Simulation summary

the third transition structure of aqueous HF2⁻ cleaving the Si-Ge bond of SiH(GeH3)(OH)-GeH3 (SiGe cluster model) with NH4⁺ present (3 further explicit waters, etchant at 1 mol/L, its parts already together, associative path; at this point: 3 H transfers) was studied in ωB97M-V/SMD//B3LYP-D4, where its IAO charge on the central Si atom equals 1.30 e and its q_IAO(leaving Ge) equals -0.14 e.